First-principles data

Q: What does r²SCAN+rVV10 give for the etch step (*Si)(*SiH)SiF2 + HF(g) + HF(g) → (*SiH)SiF3 + *SiH + HF(g) (HF breaking the Si-Si back bond, with a second HF as the proton's relay; once the site has reacted with 1 HF) on Si(110) surface with each topmost Si atom bonded to one H atom (supercell cross-section 1.25 nm²)?
A: The length of the new Si-F bond in the product is 1.59 Å and the length of the new Si-H bond in the product is 1.49 Å.

Task: estimate the r²SCAN+rVV10 result for the etch step (*CH2)(*O)2SiF + CH3F(g) → (*O)2SiF2 + *CH2(CH3) (CH3F breaking the Si-C back bond; CH2 in place of one of the site's O neighbours) on hydroxylated low-cristobalite SiO2(101) with 4.9 non-geminal silanols per nm² (1.63 nm^2 surface supercell) (remark: the product probably lies well above its usual form).
Answer: length of the new Si-F bond in the product 1.57 Å and length of the new C-C bond in the product 1.53 Å